r²SCAN run on Nd₅O₁₂Pd₂ (C2/m) (remark: 4f moments left out) finished: largest atomic moment = 0.13 μB
r²SCAN run on Sm₅Zn (Cmcm) (remark: 4f moments left out) finished: largest atomic moment = 0.10 μB, magnetisation = 0.00 T, size of the spin polarisation at Fermi level = 0.00 %, lead of parallel spins over the best other order = -9 meV per magnetic atom
r²SCAN run on Al₅Co₄Fe (P4/mmm) finished: largest atomic moment = 2.08 μB, magnetisation = 0.00 T, size of the spin polarisation at Fermi level = 0.00 %, lead of parallel spins over the best other order = -19 meV per magnetic atom
r²SCAN run on ScSnZr (P6₃/mmc) (remark: the magnetic order is undecided) finished: largest atomic moment = 0.29 μB, magnetisation = 0.11 T, size of the spin polarisation at Fermi level = 28 %, lead of parallel spins over the best other order = 1 meV per magnetic atom
r2SCAN+U run on MnNa₆Ni₃O₁₂Sb₂ (P2) (remark: the magnetic order is undecided) finished: largest atomic moment = 4.25 μB, magnetisation = 0.13 T, lead of parallel spins over the best other order = -1 meV per magnetic atom
r2SCAN+U run on copper(III) oxide (Cu₂O₃) (R3̄c) finished: largest atomic moment = 0.88 μB, magnetisation = 0.00 T, lead of parallel spins over the best other order = -99 meV per magnetic atom
r²SCAN run on B₂Fe₃ (P4/mbm) finished: largest atomic moment = 2.68 μB, magnetisation = 1.90 T, size of the spin polarisation at Fermi level = 32 %, lead of parallel spins over the best other order = 126 meV per magnetic atom
r²SCAN run on Fe₃Ga₂Mn₃ (P6̄m2) finished: largest atomic moment = 3.53 μB, magnetisation = 2.02 T, size of the spin polarisation at Fermi level = 37 %, lead of parallel spins over the best other order = 25 meV per magnetic atom